Simulation summary

PbHgI4 (P1) was studied in r2SCAN+rVV10, where its volumetric mass density equals 6.13 g cm⁻³, its ΔE vs. competing phases equals 25 meV/atom and its E_coh equals 2.12 eV atom⁻¹.

Within r2SCAN+rVV10, rhombohedral GeSb2I2 (R-3m, #166) is found to have a volumetric mass density of 5.32 g cm⁻³, a ΔE vs. competing phases of 51 meV/atom and an E_coh of 2.66 eV atom⁻¹.

Within r2SCAN+rVV10, Lu2SnC (P63/mmc) is found to have a volumetric mass density of 9.85 g cm⁻³, a ΔE vs. competing phases of -56 meV/atom, an E_coh of 5.84 eV atom⁻¹ and a N(E_F) of 0.29 per eV per atom.

tetragonal ThPSe (P4/nmm, #129) was studied in r2SCAN+rVV10, where its volumetric mass density equals 8.17 g cm⁻³, its ΔE vs. competing phases equals 16 meV/atom, its E_coh equals 5.85 eV atom⁻¹ and its N(E_F) equals 0.20 per eV per atom.

cubic BaPtPH (P213, #198) was studied in r2SCAN meta-GGA, where its volumetric mass density equals 8.29 g cm⁻³ and its E_coh equals 4.26 eV atom⁻¹.

Within r2SCAN meta-GGA, BiThN (P4/nmm) is found to have a volumetric mass density of 10.40 g cm⁻³, a ΔE vs. competing phases of 42 meV/atom, an E_coh of 5.73 eV atom⁻¹ and a N(E_F) of 0.16 per eV per atom.

monoclinic PbBrCl3 (P21/c, #14) was studied in r2SCAN+rVV10, where its volumetric mass density equals 4.64 g cm⁻³, its ΔE vs. competing phases equals 32 meV/atom and its E_coh equals 2.60 eV atom⁻¹.

Within r2SCAN meta-GGA, NaBaAu4 (P6/mmm) is found to have a volumetric mass density of 10.72 g cm⁻³, an E_coh of 3.35 eV atom⁻¹ and a N(E_F) of 0.24 per eV per atom.